r²SCAN+rVV10 predicts that a surface O atom (bonded to 2 Hf; 0.1 Å below the adsorbate-free surface's top heavy atom) beside intact adsorbed SiMe3(NHSiMe3) on clean m-HfO2(001) (adsorbate coverage of 0.95 per nm²) (remark: the surface is metastable, as it has a lower form; at best metastable, as a reacted form is lower; a bond of the surface opens) has a shortest O-Hf bond distance of 1.94 Å and a longest O–Hf bond length of 2.03 Å.